| Crystal | Symmetry | Case | Theory | Remark | Surface energy [J/m2] |
|---|---|---|---|---|---|
| ZrTaW2C4 (010) | P21/m | 7.8 Å film | HSE12s | doubtful: it includes the strain energy of another functional's geometry | 3.3 |
| BaO4 (100) | C2/c | 4.9 Å film | r²SCAN | - | 0.4 |
| Nb5Te4 (110) | I4/m | 7.3 Å film | PET-MAD-S 1.6 (machine-learned potential) | - | 0.4 |
| Nb6FeAs2 (10-10) | P-62m | 12.2 Å film | r²SCAN | - | 1.8 |
| Ag2ZnF5 | Cmcm | (001) surface, 10.6 Å film | LDA | - | 0.3 |
| mercury selenide (100) | Pmn21 | 7.9 Å film | r²SCAN | doubtful: it includes the strain energy of another functional's geometry | 0.0 |
| LaNiCu2 (11-20) | R3m | 8.2 Å film | r²SCAN | - | 1.3 |
| Hf2Ru | P4/mmm | (110) surface, 9.1 Å film | PET-MAD-S 1.6 (machine-learned potential) | - | 2.2 |
| Sc4PtNi3 | R-3m | (11-20) surface, 8.9 Å film | r²SCAN+rVV10 | doubtful: it includes the strain energy of another functional's geometry | 1.6 |
| Pd2AsTe (11-20) | P-6m2 | 9.9 Å film | HSEsol | doubtful: it includes the strain energy of another functional's geometry | 0.6 |
| MoGeO4 (110) | I41md | 4.5 Å film | r²SCAN | - | 1.0 |
| Co2Al3 (10-11) | R-3m | 4.7 Å film | LDA | doubtful: it includes the strain energy of another functional's geometry | 1.8 |
| Pd2PtGe2 (010) | Cmc21 | 13.6 Å film | r²SCAN | - | 1.0 |
| LaRuSn3 (100) | I4mm | 7.1 Å film | HSE06 | doubtful: it includes the strain energy of another functional's geometry | 1.0 |
| B2 ScZn (110) | - | 7.0 Å film | SevenNet-l3i5 (machine-learned potential) | - | 0.9 |
| MgCeCu2 (10-10) | P63/mmc | 11.8 Å film | MACE-MPA-0 (machine-learned potential) | - | 1.2 |